Within r2SCAN+rVV10, a parallel bilayer of BN midway between Ab Bc and Ab Ca stacking (at -1% biaxial strain, sites lettered from the bottom, anions in capitals) (remark: not checked against measurements) is found to have an energy relative to Ab Bc stacking of 4.33 meV per unit cell and an interlayer spacing between the facing atomic planes of 3.328 Å.